DFT results

Mg3ZnLa4Sn4 in C2/m / DFT-r2SCAN / density 5.700 g/cm³ / average distance from each atom to its closest neighbor 3.150 Å / lattice parameter a 6.448 Å / cell parameter along the b axis 16.39 Å / lattice parameter c 6.445 Å / angle between the a and c axes of the conventional cell 90.06 °
Ti2ZnSb3 in P-4m2, point defect Cd_Zn, 1/4 substitution / DFT-HSE06 / DOS within ~0.4 eV of E_F 0.477 states/eV per atom